Computed values

Within r2SCAN, orthorhombic Y2SiH in No. 63 is found to have an average volume per atom of 19.8 Å3/atom. CaRhP in P213 was studied in r2SCAN, where its average volume per atom equals 19.6 Å3/atom.